1. Ca3Pd4P4 [Immm]: DFT-r2SCAN theoretical density 5.82 g/cm³, decomposition energy (negative if stable) 75 meV per atom, crystal binding energy relative to isolated atoms 4.27 eV atom⁻¹, D(EF) 0.44 per eV per atom
2. orthorhombic Ag3PSe4 [Pmn21]: r²SCAN+rVV10 theoretical density 5.86 g/cm³, decomposition energy (negative if stable) 15 meV per atom, crystal binding energy relative to isolated atoms 3.12 eV atom⁻¹
3. tetragonal GaZn2NaSe4 [I-42m]: r²SCAN+rVV10 theoretical density 4.61 g/cm³, decomposition energy (negative if stable) 54 meV per atom, crystal binding energy relative to isolated atoms 3.16 eV atom⁻¹
4. monoclinic Bi2SnIn2 [C2/m], nonmagnetic calculation: r²SCAN+rVV10 theoretical density 8.59 g/cm³, crystal binding energy relative to isolated atoms 2.71 eV atom⁻¹, D(EF) 0.434 per eV per atom
5. trigonal MnLaSbO6 [P312]: DFT-r2SCAN theoretical density 5.75 g/cm³, decomposition energy (negative if stable) -39 meV per atom, crystal binding energy relative to isolated atoms 5.40 eV atom⁻¹
6. tetragonal SrLi2SiSe4 [I-42m]: r²SCAN+rVV10 theoretical density 3.97 g/cm³, decomposition energy (negative if stable) -28 meV per atom, crystal binding energy relative to isolated atoms 3.99 eV atom⁻¹
7. orthorhombic CrSmO3: r²SCAN+U theoretical density 7.34 g/cm³, decomposition energy (negative if stable) -99 meV per atom [experiment: density 7.352 g/cm³ (perovskite, from unit-cell volume)]
8. tetragonal InSc3S6 [I41/amd]: r²SCAN+rVV10 theoretical density 3.23 g/cm³, decomposition energy (negative if stable) 20 meV per atom, crystal binding energy relative to isolated atoms 5.21 eV atom⁻¹
9. InTi2C MAX phase: DFT-r2SCAN theoretical density 6.16 g/cm³, decomposition energy (negative if stable) -42 meV per atom, crystal binding energy relative to isolated atoms 5.64 eV atom⁻¹, D(EF) 0.28 per eV per atom [experiment: density 6.19 g/cm³ (X-ray diffraction)]
10. hexagonal RuCr [P63/mmc]: DFT-r2SCAN theoretical density 10.12 g/cm³, decomposition energy (negative if stable) 205 meV per atom, crystal binding energy relative to isolated atoms 4.69 eV atom⁻¹, D(EF) 0.64 per eV per atom
11. trigonal Ca2SrP2 [P-3m1]: DFT-r2SCAN theoretical density 2.66 g/cm³, decomposition energy (negative if stable) -41 meV per atom, crystal binding energy relative to isolated atoms 3.90 eV atom⁻¹
12. orthorhombic PdNiSi2 [Pmc21]: DFT-r2SCAN theoretical density 6.88 g/cm³, decomposition energy (negative if stable) 31 meV per atom, D(EF) 0.25 per eV per atom
13. cubic CoMn3Ge [P213]: DFT-r2SCAN theoretical density 7.33 g/cm³, decomposition energy (negative if stable) 65 meV per atom, crystal binding energy relative to isolated atoms 3.81 eV atom⁻¹, D(EF) 0.32 per eV per atom
14. tetragonal Ga4ZnMn5 [P4/mmm]: DFT-r2SCAN theoretical density 7.30 g/cm³, decomposition energy (negative if stable) 11 meV per atom, crystal binding energy relative to isolated atoms 3.10 eV atom⁻¹, D(EF) 0.47 per eV per atom
15. rhombohedral Al8Mn5: DFT-r2SCAN theoretical density 4.33 g/cm³, decomposition energy (negative if stable) 107 meV per atom, crystal binding energy relative to isolated atoms 3.63 eV atom⁻¹, D(EF) 0.41 per eV per atom
16. B-phase VO2: r²SCAN+U theoretical density 4.03 g/cm³, decomposition energy (negative if stable) 8 meV per atom, D(EF) 0.25 per eV per atom [experiment: density 4.05 g/cm³ (VO2(B))]
17. tetragonal NbCu3O4 [I-42m]: DFT-r2SCAN theoretical density 5.84 g/cm³, decomposition energy (negative if stable) 206 meV per atom, crystal binding energy relative to isolated atoms 5.03 eV atom⁻¹, D(EF) 0.04 per eV per atom
18. Ca2OI2 [Ibam]: r²SCAN+rVV10 theoretical density 4.01 g/cm³, decomposition energy (negative if stable) 52 meV per atom, crystal binding energy relative to isolated atoms 4.41 eV atom⁻¹
19. BaSeF [C2/m]: r²SCAN+rVV10 theoretical density 5.40 g/cm³, decomposition energy (negative if stable) -15 meV per atom, crystal binding energy relative to isolated atoms 4.89 eV atom⁻¹
20. tetragonal Sn2Pt3Mg2 [P-4m2]: DFT-r2SCAN theoretical density 11.14 g/cm³, decomposition energy (negative if stable) 88 meV per atom, crystal binding energy relative to isolated atoms 4.50 eV atom⁻¹, D(EF) 0.38 per eV per atom
21. hexagonal AlNiDy [P-62m]: DFT-r2SCAN theoretical density 7.72 g/cm³, decomposition energy (negative if stable) 7 meV per atom, D(EF) 0.78 per eV per atom
22. tetragonal Ca2Rb3Cl7 [I4/mmm]: DFT-r2SCAN theoretical density 2.50 g/cm³, decomposition energy (negative if stable) 16 meV per atom, crystal binding energy relative to isolated atoms 3.80 eV atom⁻¹
23. cubic Laves phase Co2Nb: DFT-r2SCAN theoretical density 8.99 g/cm³, decomposition energy (negative if stable) 15 meV per atom, crystal binding energy relative to isolated atoms 5.36 eV atom⁻¹, D(EF) 0.69 per eV per atom